Computed values

Formula	System	Theory	Remark	Bonded S–Ge distance [Å]	Substrate–adsorbate bond distance d(S–W) [Å]
dimerized Ge(100) (2×1) fully covered by SH/H pairs, one per dimer, with the SH groups in line along one side of the row	surface S atom (bonded to Ge, and to W of the adsorbate; 0.1 Å above the adsorbate-free surface's top heavy atom) beside the adsorbed product of the step S-H* + WF6 → S-WF5* + HF, coverage 0.78 per nm²	r²SCAN+rVV10	the product may have lower forms	2.29	2.28